## fcc Th (110)/hexagonal Na3As (10-10) interface, fit 2
r²SCAN+rVV10 with HSE06 band edges results
remark: this method failed a lab check: a barrier's change between two metals on one substrate
electron barrier: -0.330 eV
hole barrier: 1.05 eV

## film of marcasite-type OsSb2 (010) on cuprite Cu2O (110)
r²SCAN+rVV10 with HSE06 band edges results
valence offset (film less substrate): 0.256 eV
conduction offset (film less substrate): -0.811 eV

## rhombohedral RbIO3 (11-20)/tetragonal CuGaS2 (110) junction
r²SCAN+rVV10 results
work of separation: 0.518 J/m²
shortest distance across: 1.93 Å
interface dipole: -1.22 eV

## hexagonal Nd (0001)/orthorhombic NaAlF4 (010) interface
r²SCAN+rVV10 with HSE06 band edges results
remark: this method failed a lab check: a barrier's change between two metals on one substrate; 4f levels left out
electron barrier: 0.868 eV
hole barrier: 8.43 eV

## hexagonal CdSe (11-20)/tetragonal CaO2 (001) junction
r²SCAN+rVV10 results
work of separation: 0.292 J/m²
shortest distance across: 2.93 Å
interface dipole: 0.289 eV

## monoclinic Sc2Te4Zr (C2/m, #12)
r²SCAN+rVV10 results
work of adhesion to MgO(001) by r2SCAN+rVV10: 0.39 J/m²
energy of the interface with MgO(001) by r2SCAN+rVV10: 1.24 J/m²
wetting ratio with MgO(001) by r2SCAN+rVV10: 0.53

## rhombohedral NaInSe2 (10-14)/cubic BaSnO3 (100) junction
r²SCAN+rVV10 results
work of separation: 1.33 J/m²
shortest distance across: 2.42 Å
interface dipole: -0.420 eV

## Sr2YNbO6 (P21/c), (111) surface
DFT (r2SCAN) results
ionization energy: 5.80 eV